Computed values

At the optB88-vdW//rev-vdW-DF2 level, *MoO2I2 → *MoO2I + *I on Mo(110) predosed with oxygen to 10.7 atoms nm⁻² (slab cell with a surface area of 1.12 nm²) (remark: the same calculation in rev-vdW-DF2 missed its lab check on clean surfaces' barriers; the layer has a lower arrangement that the search missed; the barrier may be far too high, as the path may not begin at the reactant's lowest pose; the layer rearranges into a higher form than its reference, and a lower one may exist; no saddle was found on the path) shows an energy of the proposed path's top relative to the gas-phase reactant of -2.84 eV and an energy of the proposed path's top less that on the clean surface, both relative to the gas of 3.01 eV.